{"formula": "a-InGaZnO₄ obtained at a quenching rate of 3 K ps⁻¹", "case": "O atom (bonded to 2 In and 1 Ga; 3.74 Å from the defect) at interstitial H (charge +1; as a hydroxyl; nearest metals In at 2.3 Å, Zn at 2.4 Å, Zn at 2.4 Å, Ga at 2.7 Å and In at 2.8 Å)", "xc": "LAK on r2SCAN geometries", "remark": "such values missed their lab check; a learned potential made the glass; includes a lasting rearrangement of the glass", "¹⁷O quadrupolar coupling constant C_Q [MHz]": 3.61}